DFT results

(100) GaCu2Ca2 surface (C2/c), t_film = 13.7 Å by PET-MAD-S 1.6 (machine-learned potential) → specific surface energy 0.8 J/m²
(110) CuHfSc2 surface (P4/mmm), t_film = 6.7 Å by HSEsol+SOC (remark: doubtful: it includes the strain energy of another functional's geometry) → specific surface energy 1.5 J/m²
(001) Ru2Si surface (C2/m), t_film = 10.8 Å by GGA-PBEsol → specific surface energy 2.8 J/m²
(11-20) CrN2 surface (P-6m2), t_film = 6.7 Å by r2SCAN+rVV10 (remark: doubtful: it includes the strain energy of another functional's geometry) → specific surface energy 2.8 J/m²
La2NiAu2 (C2/m), (010) surface, 8.0 Å film by GGA-PBEsol → specific surface energy 1.2 J/m²
(11-20) CuBa2LiP2 surface (P-6m2), t_film = 10.7 Å by r2SCAN+D3(BJ) → specific surface energy 0.9 J/m²
TiSn2 (Fddd), (010) surface, 7.3 Å film by GGA-PBEsol → specific surface energy 1.1 J/m²
(11-20) CdPb2SeTe2 surface (P3m1), t_film = 10.9 Å by r2SCAN+rVV10+SOC (remark: doubtful: it includes the strain energy of another functional's geometry) → specific surface energy 0.4 J/m²
(100) InAg2Au surface (I-4m2), t_film = 6.3 Å by PET-OMat-S (machine-learned potential) → specific surface energy 0.7 J/m²
(10-10) Nb2HfC3 surface (P-3m1), t_film = 8.3 Å by HSE (remark: doubtful: it includes the strain energy of another functional's geometry) → specific surface energy 3.8 J/m²
(100) IrUSi3 surface (I4mm), t_film = 8.2 Å by LDA → specific surface energy 1.7 J/m²
(11-20) RhLiKF6 surface (P312), t_film = 10.5 Å by SevenNet-0 (machine-learned potential) → specific surface energy 0.6 J/m²